DFT results

Formula	Space group	Case	Functional	Result
Mo15Si2Sb10	C2/m	far pair	MS-PBEl	N(E) within ~0.4 eV of EF 0.532 states/eV per atom
Ba2Ag3ZnAl4	P-4m2	neutral Ag-on-Al antisite (site 1 of 3), 40-atom cell, from the pure elements	DFT-PBEsol	energy of formation 0.3 eV